DFT results

We ran CCSD(T)//ωB97X-D3(BJ) on the electron-attachment-induced fragmentation of vapor-phase Si(O)HBr into Si(O)H⁻ and neutral Br (remark: not checked against measurements) and found that its minimum energy thermochemically required for the reaction at 0 K is 1.70 eV.
When the gas-phase ion-pair formation e⁻ + IrCp(CO)(PMe3) → IrCp(PMe3)⁻ + CO⁺ + e⁻ is calculated with ωB97M-V//ωB97X-D3(BJ) (remark: not checked against measurements), the minimum energy thermochemically required for the reaction at 0 K is 16.54 eV.
When As⁺ production in the gas phase through e⁻ + AsN → As⁺ + N + 2e⁻ (parent molecule: arsenic mononitride) is calculated with B2GP-PLYP-D3(BJ)//ωB97X-D3(BJ) (remark: this method's mean absolute error is over its lab check's limit; an atom's spin-orbit lowering may be too small), the minimum energy thermochemically required for the reaction at 0 K is 14.56 eV.
We ran B2GP-PLYP-D3(BJ)//ωB97X-D3(BJ) on the gas-phase dissociative ionization e⁻ + InMe2(OH) → InMe(OH) + CH3⁺ + 2 e⁻ (remark: not checked against measurements) and found that its minimum energy thermochemically required for the reaction at 0 K is 12.33 eV.
We ran CCSD(T)//ωB97X-D3(BJ) on the gas-phase dissociative electron attachment e⁻ + C2HF → CF⁻ + CH (parent molecule: fluoroacetylene) (remark: not checked against measurements) and found that its minimum energy thermochemically required for the reaction at 0 K is 7.01 eV.
When the gas-phase ion-pair formation e⁻ + CF3COMe → CF3CO⁻ + CH3⁺ + e⁻ (parent molecule: 1,1,1-trifluoroacetone) is calculated with CCSD(T)//ωB97X-D3(BJ) (remark: not checked against measurements), the minimum energy thermochemically required for the reaction at 0 K is 12.02 eV.
We ran ωB97M-V//ωB97X-D3(BJ) on the gas-phase ion-pair formation e⁻ + B(OEt) → B⁻ + OEt⁺ (rearranged) + e⁻ (remark: not checked against measurements) and found that its minimum energy thermochemically required for the reaction at 0 K is 12.24 eV.
When the gas-phase dissociative electron attachment e⁻ + V(OMe) → V + OCH3⁻ is calculated with B2GP-PLYP-D3(BJ)//ωB97X-D3(BJ) (remark: not checked against measurements; a ground state's spin is unsure), the minimum energy thermochemically required for the reaction at 0 K is 2.24 eV.
When the gas-phase ion-pair formation e⁻ + Ge(NHMe)4 → Ge(NHMe)3⁻ + NHMe⁺ (rearranged) + e⁻ is calculated with ωB97M-V//ωB97X-D3(BJ) (remark: not checked against measurements), the minimum energy thermochemically required for the reaction at 0 K is 7.70 eV.
We ran B2GP-PLYP-D3(BJ)//ωB97X-D3(BJ) on the gas-phase dissociative electron attachment e⁻ + NHtBu → tBu⁻ + NH (parent molecule: tert-butylaminyl radical) (remark: not checked against measurements) and found that its minimum energy thermochemically required for the reaction at 0 K is 3.34 eV.
When the gas-phase dissociative ionization e⁻ + Ir(MeCp)(C2H4) → Ir(C2H4)⁺ + MeCp + 2 e⁻ is calculated with ωB97M-V//ωB97X-D3(BJ) (remark: not checked against measurements), the minimum energy thermochemically required for the reaction at 0 K is 11.34 eV.
We ran ωB97M-V//ωB97X-D3(BJ) on RuF⁺ formation from gas-phase RuOF (e⁻ + RuOF → RuF⁺ + O + 2e⁻) (remark: not checked against measurements; a ground state's spin is unsure) and found that its minimum energy thermochemically required for the reaction at 0 K is 13.21 eV.